Compound	Space group	Case	Method	Remark	Density of electronic states g(E) within roughly 0.2 eV on either side of the Fermi level [states/eV per atom]
Nb2VAu	P4/mmm	(110) surface, 11.4 Å film	r2SCAN meta-GGA	doubtful	0.845
In$_4$ZnCa$_5$	P4/mmm	-	r2SCAN meta-GGA	-	0.441